Computed values

crystal, symmetry, functional, remark, result, experimental value
B₂Pd₃Sr, P6/mmm, "r2SCAN, from the Fermi surface", -, direction-averaged plasma frequency 4.49 eV, -
antimonyl bromide, Pnma, r2SCAN+rVV10, -, average volume per atom 23.5 A^3/atom, -
Cu₂P₅Si₃, I4̄m2, DFT (r2SCAN), -, ρ_calc 3.42 g/cm³; energy relative to competing phases 76 meV atom⁻¹; cohesive energy of the solid 4.06 eV per atom; Fermi-level density of states 0.25 per eV per atom, -
Br₂Sn₂Te, P3̄m1, r2SCAN+rVV10, without LO-TO splitting, highest optical phonon frequency at Γ 153 cm⁻¹, -
NaPo, P6₃/mmc, r2SCAN+rVV10, -, energy relative to competing phases 43 meV atom⁻¹; Fermi-level density of states 0.46 per eV per atom, -
ClGaSe, Pnnm, hybrid DFT (HSE06), -, computed energy band gap 3.73 eV, -
K₂SnTe₄Zr, C2/c, r2SCAN+rVV10, -, average volume per atom 37.7 A^3/atom, -
Br₅Cs₃I₂Pb₂, I4/mmm, DD-RSH-CAM with spin-orbit coupling, -, computed energy band gap 2.39 eV, -
cesium strontium iodide, Cmcm, r2SCAN+rVV10, -, ρ_calc 4.29 g/cm³; energy relative to competing phases 0 meV atom⁻¹; cohesive energy of the solid 3.33 eV per atom, "CsSrI3 (Cmcm): density = 4.25 g/cm³ (single crystal, Eu-doped)"
AcPt₂, Fd3̄m, DFT (r2SCAN), -, net magnetization 0.00 μ_B/atom, -
LaThTaO6, P-62c, DFT (r2SCAN), -, "e33,max 0.21 C/m²; maximum longitudinal piezoelectric coefficient d33 1.7 pC/N; maximum longitudinal piezoelectric voltage coefficient 9.3 mV m/N; maximum shear piezoelectric coefficient 3.4 pC/N; piezoelectric d coefficient for hydrostatic loading 0.0 pC/N; maximum electromechanical coupling coefficient k_t² 0.1 %", -
NbBe5, P6/mmm, DFT (PBE), -, ΔEf -0.20 eV per atom, -